Calculated properties

Crystal & System & Theory & Remark & Log10 of an upper bound on the rate constant in cm³ molecule⁻¹ s⁻¹ (100 °C, high-pressure limit) & Log10 of an upper bound on the rate constant in cm³ molecule⁻¹ s⁻¹ (200 °C, high-pressure limit) & Log10 of an upper bound on the rate constant in cm³ molecule⁻¹ s⁻¹ (300 °C, high-pressure limit) & Log10 of an upper bound on the rate constant in cm³ molecule⁻¹ s⁻¹ (400 °C, high-pressure limit) \\
\hline
gas-phase ligand exchange MnCp2 + AlH3 → MnHCp + AlH2Cp & - & collision-limit rate theory on PW6B95-D3(BJ)//ωB97X-D3(BJ) & not checked against measurements; no saddle was found, and the real rate may be far lower; a ground state's spin is unsure & -11.9 & -11.0 & -10.4 & -10.0 \\
gas-phase formation of Sc(CH$_3$O)Cl$_2$ and HCl from ScCl$_3$ and CH$_3$OH by protonolysis & - & collision-limit rate theory on r2SCAN-D4//ωB97X-D3(BJ) & the same calculation in ωB97M-V missed its lab check on rates; no saddle was found, and the real rate may be far lower; the pair may be trapped as a complex & -11.1 & -10.8 & -10.6 & -10.4 \\
gas-phase abstraction pathway from InF$_3$ + GeH$_3$ to InF$_2$ + GeH$_3$F & - & collision theory for hard spheres 5 Å across & not checked against measurements; no saddle was found, and the real rate may be far lower & -9.5 & -9.5 & -9.4 & -9.4 \\
gas-phase ligand exchange Ti(N(CH3)2)2Cl2 + BH3 → TiH(N(CH3)2)2Cl + BH2Cl & - & collision-limit rate theory on r2SCAN-D4//ωB97X-D3(BJ) & not checked against measurements; no saddle was found, and the real rate may be far lower & -22.4 & -19.4 & -17.4 & -16.1 \\
gas-phase abstraction Ru(dmbd)(CO)3 + F → Ru(CH3C(CH2)C(CH2)CH2)(CO)3 + HF & dmbd: 2,3-dimethylbutadiene & collision theory for hard spheres 5 Å across & not checked against measurements; no saddle was found, and the real rate may be far lower & -9.3 & -9.2 & -9.2 & -9.2 \\
protolysis of Sn(N(CH$_3$)$_2$)4 by HCOOH in the gas phase, giving Sn(N(CH$_3$)$_2$)3(HCOO) and HN(CH$_3$)$_2$ & - & collision theory for hard spheres 5 Å across & not checked against measurements; no saddle was found, and the real rate may be far lower & -9.5 & -9.4 & -9.4 & -9.3 \\
the gas-phase ligand exchange Zr(CH3)F3 + Al(CH3)3 → Zr(CH3)2F2 + Al(CH3)2F & - & collision-limit rate theory on CCSD(T)//ωB97X-D3(BJ) & not checked against measurements; no saddle was found, and the real rate may be far lower; the pair may be trapped as a complex & -11.6 & -10.9 & -10.5 & -10.2 \\
the gas-phase protolysis Hf(NH2)3F + NH3 → Hf(NH2)4 + HF & - & collision-limit rate theory on r2SCAN-D4//ωB97X-D3(BJ) & the same calculation in ωB97M-V missed its lab check on rates; no saddle was found, and the real rate may be far lower & -27.3 & -23.4 & -20.8 & -19.0 \\
Br + AlH(CH$_3$)$_2$ → HBr + Al(CH$_3$)$_2$ (abstraction, gas phase) & - & collision-limit rate theory on PW6B95-D3(BJ)//ωB97X-D3(BJ) & no saddle was found, and the real rate may be far lower; the pair may be trapped as a complex & -9.4 & -9.4 & -9.3 & -9.3 \\
vapor-phase ligand metathesis of Sc(CH$_3$)Br$_2$ with Al(CH$_3$)$_3$ giving Sc(CH$_3$)$_2$Br and Al(CH$_3$)$_2$Br & - & collision-limit rate theory on r2SCAN-D4//ωB97X-D3(BJ) & not checked against measurements; no saddle was found, and the real rate may be far lower; the pair may be trapped as a complex & -17.0 & -15.2 & -14.0 & -13.1 \\